First-principles data

monoclinic ZrO2 (P21/c), Al on Zr's site next to N on O's site, charge +1, spin 1/2, on the O site with 3 Zr at a mean 2.09 Å, about C1 symmetry, nucleus: Zr with 7 O at 2.01 to 2.36 Å, 3.28 Å from the atom with the most spin / r²SCAN on HSE06 geometries (remark: this charge is never the stable one; the isotropic part is numerically unsure by about 3 MHz; the isotropic part lacks core polarization; in a test radical the isotropic part was over 25% off the all-electron value) / isotropic ⁹¹Zr hyperfine coupling a: -8.72 MHz
Hf1 O4 Zr1 (Pc), defect pair of N on the O site and Sr on the Hf site, polar orthorhombic phase, Hf and Zr in alternate (001) planes, charge 0, spin 1/2, on the O site with 2 Hf and 1 Zr at a mean 2.11 Å, about C1 symmetry, nucleus: Zr with 6 O at 1.99 to 2.26 Å and 1 N at 2.19 Å, 2.19 Å from the atom with the most spin / PBEsol on HSE06 geometries (remark: the isotropic part is numerically unsure by about 3 MHz; the isotropic part lacks core polarization) / isotropic ⁹¹Zr hyperfine coupling a: 7.46 MHz
tetragonal O4 Si1 Zr1 (I4₁/amd), defect pair of F on the O site and La on the Zr site, charge +1, spin 1/2, about C1 symmetry, nucleus: Zr with 8 O at 2.05 to 2.31 Å, 2.11 Å from the atom with the most spin / HSE06 (remark: the defect's images may have set the spin's place; the isotropic part is numerically unsure by about 3 MHz; the isotropic part lacks core polarization) / isotropic ⁹¹Zr hyperfine coupling a: 10.7 MHz
m-HfO₂, defect pair of C on the O site and Zr on the Hf site, charge -1, spin 1/2, on the O site with 4 Hf at a mean 2.20 Å, about C1 symmetry, nucleus: Zr with 6 O at 2.06 to 2.30 Å and 1 C at 2.18 Å, part of the defect, 2.18 Å from the atom with the most spin / HSE06 (remark: this charge is never the stable one; the isotropic part is numerically unsure by about 3 MHz; the isotropic part lacks core polarization) / isotropic ⁹¹Zr hyperfine coupling a: -44.3 MHz